Computed values

crystal  space group  system  theory  result
monoclinic Mg3SnPb2As3Sb3  Cm  -  SG4  calculated E_gap 0.00 eV
tetragonal MnPtCu2  P4/mmm  at 2.5 GPa  HISS  net spin moment 1.19 Bohr magnetons per atom
tetragonal Pr2Fe2O3Se2  I4/mmm  -3% biaxial strain in the (001) plane  r2SCAN  net spin moment 1.33 Bohr magnetons per atom
RePd6Au2  C2/m  +1% biaxial strain in the (010) plane  TPSS  calculated E_gap 0.00 eV